* FeRb3O3 (C2/m, #12): r2SCAN+U B0 39 GPa
* Y2AuSn (Fm-3m): r2SCAN+rVV10 B0 81 GPa